Calculated properties

At the GGA-PBEsol level, Ca₂PCl (R3̄m) shows an atomic volume of 24.6 Å³ per atom.
At the TPSS level, Mg₃TaPd₄ (P4/mmm) (fixed Mg₃HfPd₄ cell) shows a D(E) averaged from about 0.2 eV below to about 0.2 eV above E_F of 0.664 states/eV per atom.
At the CAM-B3LYP level, PbAt2 (P63mc) (+2.4% uniaxial strain along [11-20], other dimensions held) shows a theoretical min. direct gap of 4.589 eV.
According to PET-OMAD-S (machine-learned potential), CaMgSe₂ (R3̄m) has an atomic volume of 22.6 Å³ per atom.